First-principles data

NiV₂Te₂O₁₀ in P1̄ by r2SCAN -> net magnetic moment 0.00 μB per atom
bismuth(III) selenide in C2/m by r2SCAN+rVV10 -> net magnetic moment 0.00 μB per atom
TeSe in P1 by rev-vdW-DF2 -> net magnetic moment 0.00 μB per atom
Ge₅Te₆ in R3̄m by vdW-DF-cx -> net magnetic moment 0.00 μB per atom
Rb₂GeS₃ in C2/m by HSE06 -> net magnetic moment 0.00 μB per atom
YPtIn₄ in Cmcm by r2SCAN -> net magnetic moment 0.00 μB per atom
Ni3Cu13 in Amm2 by r2SCAN -> net magnetic moment 0.00 μB per atom
LiGaSn₂Se₆ in Cc by HSEsol -> net magnetic moment 0.00 μB per atom
Sc5Bi4Se in I4/mmm by r2SCAN -> net magnetic moment 0.00 μB per atom
Cu2HgGeTe4 in I-4 by r2SCAN -> net magnetic moment 0.00 μB per atom
Heusler YCu₂In by r2SCAN -> net magnetic moment 0.00 μB per atom
Zn₂TiON₂ in Cmc2₁ by r2SCAN -> net magnetic moment 0.00 μB per atom
Sc₄Pt₃Ga in Im3̄m by r2SCAN -> net magnetic moment 0.00 μB per atom
Y₃NiGe₂ in Pnma by PBEsol -> net magnetic moment 0.00 μB per atom
Nb₃P in Pm3̄n by r2SCAN -> net magnetic moment 0.00 μB per atom
Sc₆NpO₁₂ in R3̄ by r2SCAN (remark: the magnetic order is undecided) -> net magnetic moment 0.05 μB per atom
tungsten sulfoselenide in P3̄m1 by r2SCAN+D4 -> net magnetic moment 0.00 μB per atom
Sr(SH)I in P6₃mc by r2SCAN+rVV10 -> net magnetic moment 0.00 μB per atom
CaGeN2 in I-42d by r2SCAN -> net magnetic moment 0.00 μB per atom
GaSnSb in I4mm by r2SCAN+rVV10 -> net magnetic moment 0.00 μB per atom
IrSb in P6₃/mmc by r2SCAN -> net magnetic moment 0.00 μB per atom
CuCNTe in R3m by HSE06 -> net magnetic moment 0.00 μB per atom
NaZn₂AlS₄ in Pmn2₁ by r2SCAN+rVV10 -> net magnetic moment 0.00 μB per atom
SrCdIn₄ in Cmcm by r2SCAN -> net magnetic moment 0.00 μB per atom